Calculated properties

formula & symmetry & functional & calculated band gap [eV] \\
\hline
rhombohedral InGa$_5$Sb$_6$ & #146 & GW (G0W0 from r²SCAN) & 0.55 \\